Sr6Ag3Al2Sn (C2) by HSE06 hybrid DFT (remark: doubtful: it relaxed to a cell whose proportions differ from the given one's by over 8%) => calculated Eg 0.00 eV
monoclinic Ge2BiGaTe5 (Cm), cell parameters taken from Ge2BiSbTe5 by DFT (PBEsol) => frequency of the lowest Γ-point optical mode (negative values denote imaginary frequencies) -90.79 cm⁻¹
tetragonal TiGaAs (P4/nmm) by PET-OMat-S (machine-learned potential) => volume 17.2 Å³ per atom
monoclinic TlPS2Se2 (C2), cell parameters taken from InPS2Se2 by r2SCAN meta-GGA => calculated Eg 1.16 eV
SrPt3In2 (P6/mmm) by HSE06 hybrid DFT (remark: without LO-TO splitting) => highest-frequency Γ mode without LO–TO splitting 211 cm⁻¹
orthorhombic ordered In0.5Al0.5Se (Pnma) by DFT-LDA => heat of formation -0.57 eV per atom
orthorhombic NbCoMo4 (Cmm2), biaxially strained by +2.4% in the (001) plane by r2SCAN meta-GGA (remark: without LO-TO splitting) => highest-frequency Γ mode without LO–TO splitting 270 cm⁻¹
MgSc2Te4 (R-3m) by DD-RSH-CAM => calculated Eg 1.84 eV